Calculated properties

Task: estimate the DFT (r2SCAN) result for a neutral missing Nb atom in Nb37Hf12Ge23 (Pm, #6).
Answer: change of the net moment by a vacancy 0.00 μB

Task: estimate the DFT (r2SCAN) result for a neutral Zr vacancy in BaSrZrNbO6 (F-43m).
Answer: change of the net moment by a vacancy 0.00 μB

Task: estimate the DFT (r2SCAN) result for a neutral missing Zn atom in Zn15NiSi16P32 (P2, #3).
Answer: change of the net moment by a vacancy 0.04 μB

Q: What does DFT-PBEsol give for a neutral missing La atom in AuLa2Sb4 (P-4m2, #115)?
A: The change of the net moment by a vacancy is 0.00 μB.

Q: What does DFT (r2SCAN) give for a neutral missing Se atom in AlSr3LiSb2Se2 (P21/c, #14)?
A: The change of the net moment by a vacancy is 0.00 μB.

Q: What does DFT (r2SCAN) give for a neutral missing N atom in ScMn4N5 (I4/m, #87)?
A: The change of the net moment by a vacancy is 0.34 μB.

Task: estimate the DFT (r2SCAN) result for a neutral missing Mg atom in VMgO2 (P2/c, #13).
Answer: change of the net moment by a vacancy 0.02 μB

Task: estimate the DFT (r2SCAN) result for a neutral missing Ga atom in GaPd4Ni2Si5 (Pmc21, #26).
Answer: change of the net moment by a vacancy 0.00 μB

Task: estimate the DFT (r2SCAN) result for a neutral missing Co atom in Al2CuCo (Fm-3m, #225).
Answer: change of the net moment by a vacancy 1.29 μB

Task: estimate the DFT (r2SCAN) result for a neutral Cu vacancy in Ti4CuAu3 (P4/nmm).
Answer: change of the net moment by a vacancy 0.00 μB

Task: estimate the DFT (r2SCAN) result for a neutral Zn vacancy in HgZn3P8 (Pc).
Answer: change of the net moment by a vacancy 0.00 μB

Task: estimate the r²SCAN+rVV10 result for a neutral missing Cu atom in ScCuTe2 (P3m1, #156).
Answer: change of the net moment by a vacancy 0.00 μB

Q: What does r²SCAN+rVV10 give for a neutral missing Te atom in Ca4SiTe2 (I-42d, #122)?
A: The change of the net moment by a vacancy is 0.00 μB.

Q: What does DFT (r2SCAN) give for a neutral O vacancy in corundum-type In2O3 (R-3c)?
A: The change of the net moment by a vacancy is 0.00 μB.

Task: estimate the DFT (r2SCAN) result for a neutral missing O atom in GaAg2O3 (P63/mcm, #193).
Answer: change of the net moment by a vacancy 2 μB

Q: What does DFT (r2SCAN) give for a neutral missing O atom in Ru2HgAgO7 (Imma, #74)?
A: The change of the net moment by a vacancy is 0.00 μB.